Simulation summary

Within r2SCAN with spin-orbit coupling, monoclinic BST50 (BaSrTi2O6) (Cm) is found to have a spin splitting at the valence edge in r2SCAN of 1 meV, a Rashba coefficient of the valence edge in r2SCAN of 0.05 eV Å, a share of the valence edge's spins on one axis in r2SCAN of 76 %, an overall share of the valence edge's spins on one axis in r2SCAN of 70 % and a spin splitting at the conduction edge in r2SCAN of 0.000 meV.
tetragonal Be2 N2 Ra1 (I4/mcm) was studied in r²SCAN, where its formation energy equals -1.04 eV per atom.
Within r²SCAN, monoclinic In1 O8 Ta2 Tb1 (P2) is found to have a density of 8.49 g/cm³.
Within HSE, tetragonal Ba2 Bi4 Ge1 S10 (P4_2/mbc) is found to have a calculated band gap of 2.14 eV.
Within r2SCAN+rVV10, monoclinic Bi3 Cl3 O2 S1 (Pm) is found to have a formation energy of -1.23 eV per atom.
Within r²SCAN, tetragonal Cu1 La1 Sn3 (I4mm) is found to have a formation energy of -0.36 eV per atom.
Within r2SCAN+rVV10, monoclinic F6 H3 N1 (P2_1) is found to have a net magnetic moment of 0.00 μB per atom.
hexagonal Cs1 La1 O2 (P6_3/mmc) was studied in r2SCAN, harmonic, where its lowest optical phonon at Γ (negative if imaginary) by r2SCAN equals 33 cm⁻¹, its highest phonon at Γ without the LO shift by r2SCAN equals 431 cm⁻¹, its lowest phonon among the waves that double the cell (negative if imaginary) by r2SCAN equals 19 cm⁻¹, its most imaginary phonon (negative, or 0 if there is none) by r2SCAN equals 0 cm⁻¹, its top of the phonon spectrum by r2SCAN equals 459 cm⁻¹ and its mean phonon frequency by r2SCAN equals 192 cm⁻¹.
tetragonal Mg3 Pd1 Pt2 (P4/mmm) was studied in GGA-PBEsol, where its resistivity at 300 K equals 2.8 μΩ cm.
Within r²SCAN, Ti2V2AlC2N (P63/mmc) is found to have a density of 5.03 g/cm³, an energy above competing phases of -28 meV/atom, a cohesive energy of 6.36 eV/atom and a states at Fermi level of 0.19 per eV per atom.
Within linear response in r2SCAN, tetragonal La1 Th2 (I4/mmm) is found to have an electron-phonon coupling λ in r2SCAN of 1.57.
Within HSE, ferroelectric KDP (potassium dihydrogen phosphate) is found to have a calculated band gap of 7.56 eV. Experimentally, KH2PO4 (I-42d) has a band gap of 6.95 eV (298 K).
Within HSE06+D3, rhombohedral C2H (R-3m) is found to have a volume of 6.0 Å³ per atom.
rhombohedral Cl6 I1 Na1 (R-3) was studied in r2SCAN+rVV10, where its volume equals 26.7 Å³ per atom.
NaSnTeI (Pmm2) was studied in r2SCAN+rVV10, where its calculated least direct gap equals 0.55 eV.
Within GGA-PBEsol, SrMgHg2 (Fm-3m) is found to have a formation energy of -0.45 eV per atom.
Within r²SCAN, orthorhombic Nb1 O7 Sm3 (Amm2) is found to have a static dielectric constant of 30.0.
Na2(NO3)Cl (P2/c) was studied in r2SCAN+rVV10, where its net magnetic moment equals 0.00 μB per atom.
ZrIrBi (F-43m) was studied in r2SCAN, of the electrons alone, where its refractive index equals 4.281 and its birefringence equals 0.000.
zinc-blende magnesium sulfide was studied in r2SCAN+rVV10, where its density equals 2.08 g/cm³, its energy above competing phases equals 58 meV/atom and its cohesive energy equals 4.09 eV/atom. Experiment gives MgS (Fm-3m) a cohesive energy of 185 kcal/mol, or 4.01 eV per atom (298 K). Experiment gives MgS (cubic, Fm-3m) a density of 2.68 g/cm³ (298 K).
orthorhombic lanthanum iodide (LaI3) (Cmcm) was studied in derived from a calculation of effective masses (r2SCAN on HSE06+D3's structure, without spin-orbit coupling), where its electron mass in the lightest direction within the layers in r2SCAN equals 1.03 mₑ and its ratio of the heaviest to the lightest electron mass within the layers in r2SCAN equals 1.1.
trigonal Bi1 Li1 Te2 (P-3m1) was studied in rev-vdW-DF2, where its energy above competing phases equals 8 meV/atom.
Within GGA-PBEsol, Ge3N4 (I-43d) is found to have a density of 5.76 g/cm³. In the lab, Ge3N4 (rhombohedral, R-3) shows a density of 5.25 g/cm³ (pycnometry).
trigonal B1 Br2 Ta2 (P-3m1) was studied in r2SCAN+rVV10, where its net magnetic moment equals 0.00 μB per atom.